DFT results

Formula; Method; Remark; Energy barrier measured from the isolated adsorbed reactants [eV]
reaction between an adsorbed hydrogen atom and adsorbed Ta(CH3CH(CH2)CH3)Cl4 yielding surface-bound TaCl4 and CH3CH(CH3)CH3 on the aluminum-terminated Al3Ta(110) surface; r2SCAN+rVV10//rev-vdW-DF2; "the same calculation in rev-vdW-DF2 missed its lab check; a lower minimum lies just before the saddle"; 0.22